We ran r²SCAN on a-Fe0.67W0.12B0.21 (remark: a learned potential made the glass; this method failed its lab check) and found that its vibrational thermal conductivity κ_vib (300 K) is 0.69 W m-1 K-1. When a-Fe0.39Co0.31B0.3 is calculated with r²SCAN (remark: a learned potential made the glass; this method failed its lab check), the vibrational thermal conductivity κ_vib (300 K) is 0.86 W m-1 K-1. When a-Fe0.76Ta0.13W0.11 is calculated with r²SCAN (remark: a learned potential made the glass; this method failed its lab check), the vibrational thermal conductivity κ_vib (300 K) is 0.61 W m-1 K-1. When a-Fe0.69Al0.08Hf0.05B0.18 is calculated with r²SCAN (remark: a learned potential made the glass; this method failed its lab check), the vibrational thermal conductivity κ_vib (300 K) is 0.76 W m-1 K-1. When amorphous Fe63Cr27B10 is calculated with r²SCAN (remark: a learned potential made the glass; this method failed its lab check), the vibrational thermal conductivity κ_vib (300 K) is 0.96 W m-1 K-1. We ran r²SCAN on a-Co0.72Ta0.11Fe0.1Zr0.07 (remark: a learned potential made the glass; some cells are partly ordered; this method failed its lab check) and found that its vibrational thermal conductivity κ_vib (300 K) is 0.73 W m-1 K-1. We ran r²SCAN on a-Fe0.69Nb0.07Ge0.06B0.18 (remark: a learned potential made the glass; this method failed its lab check) and found that its vibrational thermal conductivity κ_vib (300 K) is 0.84 W m-1 K-1. We ran r²SCAN on a-Fe0.61Cu0.1B0.29 (remark: a learned potential made the glass; this method failed its lab check) and found that its vibrational thermal conductivity κ_vib (300 K) is 0.84 W m-1 K-1. We ran r²SCAN on a-Co0.56Fe0.22Nb0.17B0.05 (remark: a learned potential made the glass; this method failed its lab check) and found that its vibrational thermal conductivity κ_vib (300 K) is 0.88 W m-1 K-1. We ran r²SCAN on a-Co0.59Fe0.31B0.1 (remark: a learned potential made the glass; this method failed its lab check) and found that its vibrational thermal conductivity κ_vib (300 K) is 0.98 W m-1 K-1. We ran r²SCAN on a-Fe0.73Hf0.15Si0.12 (remark: a learned potential made the glass; some cells are partly ordered; this method failed its lab check) and found that its vibrational thermal conductivity κ_vib (300 K) is 0.59 W m-1 K-1. When a-Fe0.46Co0.35Hf0.1Zr0.09 is calculated with r²SCAN (remark: a learned potential made the glass; some cells are partly ordered; this method failed its lab check), the vibrational thermal conductivity κ_vib (300 K) is 0.67 W m-1 K-1.